First-principles data

When a top Hf atom (originally bonded to 6 F) carrying 4 C2H5 (the surface has 4 F fewer) on amorphous HfF4 (cell area 1.39 nm²) is calculated with r2SCAN+rVV10 (remark: one site of one small amorphous model), the Bader partial charge on the hafnium atom is 2.28 e, the total ligand charge from Bader analysis is -1.96 e, the outward atomic displacement of Hf is 1.70 Å, the smallest bond length linking the hafnium atom to the surface is 2.09 Å and the residual coordination number of the Hf atom to the surface is 1.